Simulation summary

Pb3Ru2O7 [I4/mmm, tetragonal] by GGA-PBE (remark: doubtful) → highest spin moment of any atom 0.496 Bohr magnetons
Ag2SnWS6 [R3, rhombohedral] by rev-vdW-DF2 (remark: doubtful) → density of states within about 0.2 eV of the Fermi energy 0.314 states/eV per atom
Hf2ZrS6, sheet, -2% biaxial strain in its plane by GGA-PBE → E_vac − E_CBM 5.3 eV
Cd2Zn6S5Se3 [P3m1, trigonal], +0.5% (11-20) biaxial strain by GGA-PBEsol → harmonic mean of the directional hole effective masses 0.365 m_e, energy difference ΔE with respect to the unstrained lattice 0.299 meV per atom, mean in-plane normal stress in the tension-positive convention 0.581 GPa